Simulation summary

1. Sr₂(CN₂)I₂ in C2/m, No. 12: r2SCAN+rVV10 χ (monolayer) 2.21 eV, single-layer thickness (outermost atoms, center to center) 6.42 Å, bulk layer spacing d 8.88 Å, shortest interlayer contact 4.03 Å
2. GeVTe3 in P-1: r2SCAN+rVV10 χ (monolayer) 4.98 eV, single-layer thickness (outermost atoms, center to center) 3.54 Å, bulk layer spacing d 6.81 Å, shortest interlayer contact 3.97 Å
3. C₇H₃NO₄Pb in P2₁/c, No. 14: r2SCAN+rVV10 χ (monolayer) 2.33 eV, single-layer thickness (outermost atoms, center to center) 11.11 Å, bulk layer spacing d 11.53 Å, shortest interlayer contact 2.40 Å
4. PbI2 in P63mc: r2SCAN+rVV10 χ (monolayer) 3.67 eV, single-layer thickness (outermost atoms, center to center) 3.77 Å, layer strain upon isolation from the bulk 0.0 %, bulk layer spacing d 7.07 Å, shortest interlayer contact 4.23 Å
5. C₁₆H₂₀CuMo₆N₆O₂₂ in P1̄, No. 2: r2SCAN+rVV10 χ (monolayer) 2.98 eV, monolayer total magnetic moment 1 μB per formula unit, single-layer thickness (outermost atoms, center to center) 11.52 Å, bulk layer spacing d 9.28 Å, shortest interlayer contact 2.06 Å
6. lead cadmium chloride PbCd₃Cl₈ in R3̄m, No. 166: r2SCAN+rVV10 χ (monolayer) 3.67 eV, single-layer thickness (outermost atoms, center to center) 2.96 Å, layer strain upon isolation from the bulk -0.6 %, bulk layer spacing d 5.77 Å, shortest interlayer contact 3.57 Å
7. C₇H₇NO₆Sr in P1̄, No. 2: r2SCAN+rVV10 χ (monolayer) 2.47 eV, single-layer thickness (outermost atoms, center to center) 8.15 Å, bulk layer spacing d 6.91 Å, shortest interlayer contact 1.68 Å
8. magnesium nickel iodide Mg₂NiI₆ in P3̄1m, No. 162: r2SCAN+U+rVV10 χ (monolayer) 4.37 eV, monolayer total magnetic moment 2 μB per formula unit, single-layer thickness (outermost atoms, center to center) 3.26 Å, layer strain upon isolation from the bulk 0.0 %, bulk layer spacing d 6.83 Å, shortest interlayer contact 4.24 Å
9. Sn2Sb2Te5 in P-3m1: r2SCAN+rVV10 χ (monolayer) 4.84 eV, single-layer thickness (outermost atoms, center to center) 15.14 Å, layer strain upon isolation from the bulk -0.5 %, bulk layer spacing d 18.01 Å, shortest interlayer contact 3.92 Å
10. divanadium pentoxide in Cmcm, No. 63: r2SCAN+rVV10 χ (monolayer) 6.64 eV, single-layer thickness (outermost atoms, center to center) 4.26 Å, bulk layer spacing d 4.87 Å, shortest interlayer contact 2.85 Å
11. Ca(H2PO4)2·H2O in P-1: r2SCAN+rVV10 χ (monolayer) 0.99 eV, single-layer thickness (outermost atoms, center to center) 11.92 Å, bulk layer spacing d 11.71 Å, shortest interlayer contact 1.62 Å
12. MoTe2 in P-6m2: r2SCAN+rVV10 χ (monolayer) 3.91 eV, single-layer thickness (outermost atoms, center to center) 3.59 Å, layer strain upon isolation from the bulk 0.0 %, bulk layer spacing d 7.34 Å, shortest interlayer contact 4.06 Å